Q: What does HSE06 hybrid DFT give for C3 Ge3 Si4 (space group Cm) (12 GPa)?
A: The calculated band gap is 0.00 eV.

Task: estimate the GGA-PBEsol result for S1 Te2 Zn3 (space group P3m1) ([1-100] axis strained by +1%, remaining dimensions unchanged).
Answer: calculated band gap 0.23 eV

Task: estimate the HSE06 hybrid DFT result for S7 Sn3 Te1 Zr1 (space group P3m1).
Answer: calculated band gap 0.00 eV

Q: What does GGA-PBEsol give for As3 Ga1 In4 Sb2 (space group Cm) ((100)-plane biaxial strain: +1%)?
A: The calculated band gap is 0.00 eV.

Task: estimate the r²SCAN+D3(BJ) result for C6H8N2Te2 (space group P21/c) (at 4.5 GPa).
Answer: calculated band gap 0.00 eV

In the lab, unstrained Ba1 O1 (Fm-3m) shows a band gap of 3.9 eV.
Q: What does DFT-LDA give for Ba1 O1 (space group Pm-3m) (at the lattice parameters of SrO)?
A: The calculated band gap is 1.32 eV.

Task: estimate the HSE06 hybrid DFT result for Ag6 O6 Te1 (space group R-3).
Answer: calculated band gap 1.21 eV

Task: estimate the PBE0 result for B3 In4 P7 (space group Imm2).
Answer: calculated band gap 1.81 eV